Computed values

At the Tersoff (force field) level, alpha-cristobalite SiO₂ [P4₁2₁2] shows a total energy with respect to the P6222 structure of -14.15 meV/atom.

At the PBE+D3(BJ) level, tetragonal GeO₂ shows a total energy with respect to the P6222 structure of -145.5 meV/atom.